{"compound": "a-SiCN:H (21 at.% H, Si₄₆N₃₂C₂₆H₂₈)", "system": "reaction Si-H + H2 → Si-H + H2 of one molecule with one Si-H bond, r(Si–H) = 1.46 Å, one bond chosen for a low product energy, attacked SiH_1N_2C_1, leaving HSi_1", "method": "rev-vdW-DF2 on r2SCAN+rVV10 geometries", "remark": "barely checked against measurements; the glass is a bond-switching model; other bonds change too; this glass's gap and easiest reactions may be those of defects; probably about 0.2 eV too low, to judge by coupled cluster on molecules", "ΔE‡ (relative to the separated gas molecule and glass) [eV]": 2.38, "ΔE‡ relative to the molecule's lowest minimum beside the bond [eV]": 2.56}
{"compound": "cubic yttrium oxide", "system": "F_O-F_O associate, charge +1, spin 1/2, about C1 symmetry, nucleus: F with 4 Y at 2.28 to 2.49 Å, part of the defect, 2.32 Å from the atom with the most spin", "method": "r2SCAN on HSE06 geometries", "remark": "this charge is never the stable one; in a test radical the isotropic part was over 25% off the all-electron value", "¹⁹F isotropic hfc constant [MHz]": 226, "¹⁹F dipolar hyperfine coupling T (A∥ = A_iso + 2T) [MHz]": 30.2}